## NiF adsorbed on Si-terminated NiSi2(111)
rev-vdW-DF2 results
shortest bond from adsorbate Ni to surface Si: 2.28 Å
shortest bond from adsorbate Ni to surface Ni: 2.64 Å
Ni-F bond length within the adsorbate: 1.82 Å